| crystal | space group | case | functional | remark | result |
|---|---|---|---|---|---|
| MnFePt₂Ni₄ | Pmm2 | -1.6% biaxial strain parallel to (001) | r²SCAN | - | mean density of states in a window of roughly ±0.2 eV centred on EF 0.480 states/eV per atom; spin polarization near EF -39.36 %; maximum local spin moment 3.700 μ_B |
| TiW₂Cu | P4mm | - | DFT-LDA | - | mean density of states in a window of roughly ±0.2 eV centred on EF 0.893 states/eV per atom; avg. Fermi velocity vF 2.549 10⁵ m/s |
| ZrNiSi₂ | Pmn2₁ | - | GGA-PBEsol | - | mean density of states in a window of roughly ±0.2 eV centred on EF 0.297 states/eV per atom |
| TaVSi₂As₂ | P4mm | +3.6% biaxial strain parallel to (110) | GGA-PBEsol | - | mean density of states in a window of roughly ±0.2 eV centred on EF 0.272 states/eV per atom; energy relative to the unstrained structure 44.10 meV per atom; average in-plane normal stress (+ tensile, − compressive) 12.11 GPa |
| Ba₂C₂Cl | C2/c | - | r²SCAN | - | mean density of states in a window of roughly ±0.2 eV centred on EF 0.380 states/eV per atom |
| CrRh₅ | P4/mmm | [100] axis strained by +2.4%, remaining dimensions unchanged | DFT-LDA | - | mean density of states in a window of roughly ±0.2 eV centred on EF 1.219 states/eV per atom |
| Nb₄P₅ | I4/m | -0.5% biaxial strain parallel to (001) | GAM | - | mean density of states in a window of roughly ±0.2 eV centred on EF 0.501 states/eV per atom |
| MoCo5Al2 | R-3m | - | DFT-LDA | doubtful: the run may have ended in a false, metastable or unconverged electronic or spin state | mean density of states in a window of roughly ±0.2 eV centred on EF 1.861 states/eV per atom; spin polarization near EF 10.46 %; maximum local spin moment 0.740 μ_B |
| Mg₂PdAl | P6₃/mmc | - | r²SCAN | - | mean density of states in a window of roughly ±0.2 eV centred on EF 0.289 states/eV per atom; G_VRH 46.87 GPa; VRH Young's modulus 118.0 GPa; elastic stiffness constant C11 158.7 GPa; elastic stiffness constant C12 72.70 GPa; elastic stiffness constant C13 40.83 GPa |
| GeSeTe | Immm | at 3 GPa | r²SCAN+D3(BJ) | - | mean density of states in a window of roughly ±0.2 eV centred on EF 0.199 states/eV per atom |
| Ge2TeSe6 | C2/m | -0.8% biaxial strain in the (010) plane | OFR2 | - | mean density of states in a window of roughly ±0.2 eV centred on EF 0.158 states/eV per atom |
| Ni₃AgCu₂In₂ | R3m | - | HSE | - | mean density of states in a window of roughly ±0.2 eV centred on EF 0.385 states/eV per atom |